Task: estimate the HSE06-D3(BJ) on r²SCAN+rVV10 geometries result for one N2 molecule on unsupported graphene with a divacancy whose 4 dangling-bond sites are occupied by N in place of C (remark: r2SCAN+rVV10 missed its lab check on the few such cases measured; the gas bonds to the opening on its way, and may stay there; the molecule splits and forms again on the way; partly strain, at r2SCAN+rVV10's lattice constant).
Answer: ΔE (free gas → permeation TS) 5.59 eV and translocation barrier measured from the physisorption minimum 5.75 eV